Simulation summary

* Er2Si2O7 (C2/m): PBEsol net magnetization 0.55 μ_B/atom
* YPtAg(010) surface (Cmcm, no. 63), 4.8 Å film: rev-vdW-DF2 (remark: doubtful: it includes the strain energy of another functional's geometry) surface energy 1.68 J/m²
* BaYAgSSe2 (Cmcm): MS0 harmonic mean of the directional hole effective masses 0.505 m_0
* Nb₄GaC₃ (P6₃/mmc, no. 194): r²SCAN DOS within ~0.4 eV of EF 0.294 states/eV per atom
* Ti2WCu4Al (P21/m): r2SCAN+D3(BJ) calculated E_gap 0.00 eV
* In7GaSe8, sheet: HSE06 (remark: doubtful) E_vac − E_VBM 6.40 eV
* ilmenite-type ZnTiO₃(101̄1) surface (R3̄, no. 148), 12.5 Å film: HISS CBM depth below vacuum 2.95 eV
* RuIn₂ (P4/mmm, no. 123): HSE06 calculated E_gap 0.00 eV
* Nb₂Ru₃In (P4/mmm, no. 123): optB86b-vdW DOS within ~0.4 eV of EF 0.922 states/eV per atom
* Ti₆Bi₂P(101̄0) surface (P6̄2m, no. 189), 12.5 Å film: r²SCAN workfunction 3.97 eV
* MgZn₃Bi₂Sb₂N₈ (P1, no. 1): HSE06 crystal density 7.034 g cm⁻³, average nearest-neighbor distance ⟨dNN⟩ 2.042 Å, lattice parameter a 5.484 Å, cell length b 5.751 Å, c 7.440 Å, mean interatomic distance between magnesium and its 4 nearest neighbouring atoms 2.118 Å
* Ta3Nb3Ga2N2 (Cm): LDA DOS within ~0.4 eV of EF 0.443 states/eV per atom
* TaWN (P4/nmm, no. 129), zirconium dopant on a tantalum site, 1 in 8: HSE06 DOS within ~0.4 eV of EF 0.211 states/eV per atom
* Mg2Zn2CdO5 (Imm2): SevenNet-0 (machine-learned potential) formation enthalpy -1.84 eV/atom
* Hf3GeO8 (P2/m), neutral H interstitial, 24-atom cell: HSE06 calculated maximum bandgap in the neighbourhood of the Fermi energy 4.008 eV, calculated E_LUMO − E_HOMO 0.000 eV
* In6P2As3Sb (P2/m), neutral P vacancy, 24-atom cell: PBEsol DOS within ~0.4 eV of EF 0.368 states/eV per atom
* La₄Pt₄MgIn (P4/m, no. 83): WC+SOC DOS within ~0.4 eV of EF 0.675 states/eV per atom
* Ba₄BiSe₂ (I4₁/amd, no. 141), iodine dopant on a selenium site, 1 in 8: r2SCAN+SOC (remark: doubtful: it includes the strain energy of another functional's geometry) substitution energy 1.44 eV
* Mn₂Zr₂CGe₂(100) surface (I4/mmm, no. 139), 3.8 Å film: HSE06 workfunction 3.74 eV
* PbSb2O6-type MnSb₂O₆, bismuth dopant on an antimony site, 16.7% Bi: r2SCAN+rVV10 M_tot per cell 15 Bohr magnetons, largest single-site spin moment (m_max) 4.422 Bohr magnetons
* Al₅P₃As₂(010) surface (Cm, no. 8), 7.8 Å film: WC calculated E_gap 1.27 eV
* ZrVSe₄ (P2₁, no. 4), neutral zirconium interstitial, 24-atom cell: r²SCAN DOS within ~0.4 eV of EF 0.278 states/eV per atom, spin polarization near EF 46.77 %, M_tot per cell 6.001 Bohr magnetons, largest single-site spin moment (m_max) 1.876 Bohr magnetons
* TiMnRuAl (F4̄3m, no. 216), molybdenum dopant on a manganese site, 1 in 8: r²SCAN substitution energy 0.09 eV
* Zr4GaSb (P4/mcc), neutral H interstitial, 24-atom cell, from the pure elements: HSE06 (remark: doubtful: it includes the strain energy of another functional's geometry) E_form -0.86 eV